PBEsol on HSE06 geometries run on wurtzite aluminium nitride (P6₃mc), beryllium–vacancy defect pair (Be_Al–V_N), charge -1, spin 1/2, about Cs symmetry, nucleus: Al with 4 N at 1.86 to 1.91 Å, 5.86 Å from the atom with the most spin, mean of 2 alike (remark: the sign means little, as η is near 1) finished: ²⁷Al C_Q = 2.70 MHz
rev-vdW-DF2 run on elementary step SiHCl₃* → SiCl₃* + H* on the Si termination of Mo₃Si(110) at 7.4 nm⁻² Br precoverage, 1.35 nm² cell (remark: this method missed its lab check on clean surfaces' barriers; the layer rearranges into a higher form than its reference, and a lower one may exist; DFT didn't follow the whole path) finished: E_TS − E_IS, with the adsorbed reactant as initial state = 1.31 eV, E_TS − E(gas-phase reactant) = 1.00 eV
LAK on r2SCAN geometries run on amorphous In-Zn-O with In:Zn = 5:1, O atom (bonded to 1 In and 3 Zn; 3.93 Å from the defect) at an O vacancy (charge +2; the missing O was bonded to 4 In; nearest metals In at 2.0 Å, In at 2.5 Å, In at 2.9 Å, In at 3.0 Å and Zn at 3.2 Å) (remark: such values missed their lab check; a learned potential made the glass; includes a lasting rearrangement of the glass) finished: NQCC C_Q for ¹⁷O = 2.15 MHz
G0W0@ωB97X-D3(BJ)//ωB97X-D3(BJ) run on gaseous NbCl5(PH3), name: pentachloro(phosphine)niobium (remark: not checked against measurements) finished: IE of occupied level 13, numbered from the top with degenerate levels merged = 25.2 eV
PBEsol ΔSCF on r2SCAN+rVV10 geometries run on α-cristobalite SiO2(101) with 4.9 single silanols per nm², C atom (in C8H11O2Si; bonded to H and 2 C; one of 5 alike) of the adsorbed product of the step O-H* + SiPh(OMe)3 → O-SiPh(OMe)2* + MeOH, coverage 0.61 per nm² (remark: not checked against measurements; the product may have lower forms) finished: core-level C 1s binding-energy shift (relative to C bonded to H and 2 C in gaseous SiPh(OMe)3, a mean over 2 such atoms) = 0.26 eV
r2SCAN+rVV10 run on Pt(MeCp)Me3 adsorbed on chlorinated rutile TiO2(110), with 2.6 terminal Cl and 2.6 bridging Cl per nm², coverage 0.87 per nm², intact finished: net Bader charge of the adsorbate = 0.17 e, E_vac(after adsorption) − E_vac(before adsorption) = -0.69 eV
HSE06 ΔSCF run on structural model 2 of SiO₂ on (001)-oriented Si, Si atom (bonded to 4 O at 1.62 to 1.65 Å; 3.9 Å from the defect's centre; 2.3 Å into the amorphous SiO2 from the other interface) at interstitial H (charge +1; 5.4 Å into the amorphous SiO2 from the interface) in a stack (remark: atoms' shifts narrowly missed their lab check; one small model of the interface; the frozen core made Si's shifts 12% too large in test molecules; includes this model's interface dipole) finished: Si 2p core-level shift relative to the mean binding energy inside defect-free Si = 5.03 eV
PBEsol run on W(110) with no preadsorbed species, band of the C-H stretch of CH bonded to two C and three W (one mode per cell) at the reacting site after the step RuCp2 → Ru(C5H5)* + C5H5*, 1.1 nm² cell (remark: the product may have lower forms) finished: average interatomic distance in the bonds that stretch = 1.125 Å
r2SCAN run on a-InGaZnO (In:Ga:Zn = 1:4:1), Ga atom (neighbours O at 1.87, 1.89, 1.98 and 2.30 Å; nearest metal Ga at 3.13 Å; 1.72 Å from the defect) with the most spin in its sphere at an O vacancy (charge +1; the missing O was bonded to 2 Ga and 1 Zn; nearest metals Ga at 1.7 Å, Ga at 2.5 Å, Zn at 2.6 Å, Ga at 2.9 Å and Ga at 3.5 Å) (remark: not checked against measurements; a learned potential made the glass; it may ionize in a larger cell; this method's Ga and In couplings were 30 to 70% too small in two measured radicals; the isotropic part lacks core polarization; this form is never the stable one in HSE06) finished: ⁶⁹Ga isotropic hyperfine coupling constant = 3353 MHz, ⁶⁹Ga principal HFCC (smallest in magnitude) = 3291 MHz, principal value of A(⁶⁹Ga) with the second-largest magnitude = 3293 MHz, gallium-69 principal hyperfine parameter A of largest magnitude = 3476 MHz
ωB97X-D3(BJ) run on transition state of the gas-phase ligand exchange Pt(acac)2 + BCl3 → Pt(acac)Cl + BCl2OC(CH3)(CHC(CH3)(O)), singlet path, step 1 of 2; acac: acetylacetonate finished: d(B–O) for the bond formed by the reaction = 1.49 Å, MBO of the B–O bond that forms in the reaction = 0.78
r2SCAN ΔSCF on r2SCAN+rVV10 geometries run on bare Cu(111), surface Cu atom (bonded to H and 9 Cu; level with the adsorbate-free surface's top heavy atom; one of 3 alike) beside the adsorbed product of the step NH3 → NH2* + H* (NH3 dissociates at a bond to H), coverage 1.14 per nm² (remark: the product may have lower forms) finished: E_B(Cu 2p3/2) (E_F = 0, calibrated to one experimental line) = 932.69 eV, ΔBE(Cu 2p3/2) vs. the substrate peak = -0.11 eV, initial-state contribution to the Cu 2p3/2 core-level shift relative to the substrate peak = -0.15 eV, Cu 2p3/2 final-state shift vs. the substrate line = 0.04 eV
harmonic transition-state theory on RPBE//rev-vdW-DF2 run on the reaction Al(acac)(CH3)* → Al(CH3)* + acac* on Al/Cu-terminated η2-CuAl(001) (axes b < c < a), acac: acetylacetonate finished: base-10 logarithm of the forward reaction rate constant in s⁻¹ at 200 °C = 1.3, base-10 logarithm of the forward reaction rate constant in s⁻¹ at 300 °C = 3.8, base-10 logarithm of the forward reaction rate constant in s⁻¹ at 400 °C = 5.5, log10(k_rev/s⁻¹) at 300 °C, per site at unit coverages = 6.9